Calculated properties

1. pristine CoSi2(111) terminated by a complete Si–Co–Si triple layer, surface Co atom (bonded to 7 Si, and to Ti of the adsorbate; 0.5 Å below the adsorbate-free surface's top heavy atom) beside intact adsorbed TiI4, coverage 0.91 per nm²: r2SCAN+rVV10 (remark: partly dissociated, with a bond stretched by over 18%; at best metastable, as a reacted form is lower) length of the shortest cobalt–silicon bond 2.21 angstrom, longest Co–Si bond length 2.43 angstrom, Co–Ti(ads) bond length 2.39 angstrom